Simulation summary

formula  space group  method  valence spin splitting [meV]  valence spin splitting coefficient α [eV Å]  conduction spin splitting [meV]  conduction spin splitting coefficient α [eV Å]
hexagonal CsK₄AgP₂  No. 194  r2SCAN + SOC  0.00  0.00  0.00  0.00